Computed values

* PbBiF5 in C2/c, #15: WC (remark: doubtful) directionally averaged hole effective mass (harmonic mean) 0.578 m₀
* SrGeAs2O8 in C2/m: r2SCAN+D3(BJ) directionally averaged hole effective mass (harmonic mean) 2.020 m₀
* YScAlN3 in C2/m: PBEsol (remark: doubtful: the gap is so narrow that the bands may be inverted) directionally averaged hole effective mass (harmonic mean) 0.425 m₀
* MgCdC2N4 in R-3m, #166, superlattice with a 1 + 1 repeat: LDA directionally averaged hole effective mass (harmonic mean) 1.122 m₀
* LiAl2BiO6 in R3, #146: WC (remark: doubtful) directionally averaged hole effective mass (harmonic mean) 3.655 m₀
* KRb2Nb3O9 in P3m1, #156: mBJ (remark: doubtful) directionally averaged hole effective mass (harmonic mean) 2.132 m₀
* CsRbCd2P2 in P-3m1, #164: PBEsol directionally averaged hole effective mass (harmonic mean) 0.077 m₀, Voigt–Reuss–Hill shear modulus 20.44 GPa, VRH-averaged elastic modulus E 50.65 GPa, second-order elastic constant C11 87.93 GPa, second-order elastic constant C12 32.50 GPa
* BeCd3Se4 in I-42m: N12 directionally averaged hole effective mass (harmonic mean) 0.249 m₀, Voigt–Reuss–Hill shear modulus 22.98 GPa, VRH-averaged elastic modulus E 60.58 GPa, second-order elastic constant C11 75.82 GPa, second-order elastic constant C12 45.67 GPa
* Cs2AlGaF8 in I4/mmm: PBEsol directionally averaged hole effective mass (harmonic mean) 2.236 m₀, Voigt–Reuss–Hill shear modulus 30.35 GPa, VRH-averaged elastic modulus E 76.90 GPa, highest phonon frequency at q = 0 for the cell used in the calculation 665.4 cm-1, VRH Poisson's ratio 0.267, polycrystalline longitudinal elastic wave velocity v_l 4.570 km/s
* Cs3AuCl2 in I4/mmm, #139: rev-vdW-DF2 directionally averaged hole effective mass (harmonic mean) 0.733 m₀, Voigt–Reuss–Hill shear modulus 6.18 GPa, VRH-averaged elastic modulus E 15.92 GPa, second-order elastic constant C11 20.35 GPa, second-order elastic constant C12 14.50 GPa
* CaAu2GeS4 in I222: r2SCAN directionally averaged hole effective mass (harmonic mean) 0.593 m₀
* Na2Ca2AsP in P-4m2: r2SCAN (remark: doubtful) directionally averaged hole effective mass (harmonic mean) 2.399 m₀
* K2HSI in P21/m, #11: r2SCAN directionally averaged hole effective mass (harmonic mean) 1.509 m₀
* K2HfWO6 in Fm-3m: WC (remark: doubtful) directionally averaged hole effective mass (harmonic mean) 1.569 m₀
* ordered GaSe0.25S0.75 in Cm, #8: rVV10 directionally averaged hole effective mass (harmonic mean) 0.271 m₀, Voigt–Reuss–Hill shear modulus 18.90 GPa, VRH-averaged elastic modulus E 47.81 GPa, VRH Poisson's ratio 0.265
* CsLaSe2 in P-3m1, #164: LDA directionally averaged hole effective mass (harmonic mean) 0.605 m₀
* Al7GaC2O8 in Cm, #8: LDA (remark: doubtful) directionally averaged hole effective mass (harmonic mean) 5.297 m₀
* Cd3Hg2Zn2Se7 in R3m, #160: r2SCAN directionally averaged hole effective mass (harmonic mean) 0.144 m₀
* Cs2KNaOAt2 in Immm: r2SCAN+rVV10 (remark: doubtful) directionally averaged hole effective mass (harmonic mean) 2.536 m₀
* RbAlAsH in P3m1, #156: HSE06 (remark: doubtful) directionally averaged hole effective mass (harmonic mean) 0.351 m₀
* LiBaSb in P-6m2: rev-vdW-DF2 directionally averaged hole effective mass (harmonic mean) 0.151 m₀, Voigt–Reuss–Hill shear modulus 21.41 GPa, VRH-averaged elastic modulus E 52.01 GPa, second-order elastic constant C11 65.47 GPa, second-order elastic constant C12 16.66 GPa
* GaAlIn2SbAs3 in Pmm2, #25: r2SCAN+D3(BJ) (remark: doubtful) directionally averaged hole effective mass (harmonic mean) 0.105 m₀
* AgCuAl2S4 in I-42m, #121: PBEsol directionally averaged hole effective mass (harmonic mean) 0.542 m₀, Voigt–Reuss–Hill shear modulus 26.94 GPa, VRH-averaged elastic modulus E 73.03 GPa, second-order elastic constant C11 108.3 GPa, second-order elastic constant C12 76.76 GPa
* Ba2CdO3 in Immm: PBEsol (remark: doubtful) directionally averaged hole effective mass (harmonic mean) 0.953 m₀
* Rb2InGaH4 in Amm2: optB88-vdW (remark: doubtful) directionally averaged hole effective mass (harmonic mean) 0.253 m₀
* In2GeS in I-42d, #122: r2SCAN (remark: doubtful) directionally averaged hole effective mass (harmonic mean) 0.096 m₀
* Cd2Zn2S3Se in Pmm2, #25: AM05 directionally averaged hole effective mass (harmonic mean) 0.307 m₀
* Cd3PbSeTe3 in R3m, #160: PBEsol directionally averaged hole effective mass (harmonic mean) 0.473 m₀
* Li2AgPSe2S2 in Fmm2, #42: EV93 directionally averaged hole effective mass (harmonic mean) 1.104 m₀
* HfSi3C4 in R3m, #160: r2SCAN directionally averaged hole effective mass (harmonic mean) 0.651 m₀
* CuHg2GaS4 in I-4, #82: r2SCAN+D3(BJ)-ATM (remark: doubtful: the gap is so narrow that the bands may be inverted) directionally averaged hole effective mass (harmonic mean) 0.131 m₀
* BaAgAuTe2 in Cmme: r2SCAN directionally averaged hole effective mass (harmonic mean) 0.325 m₀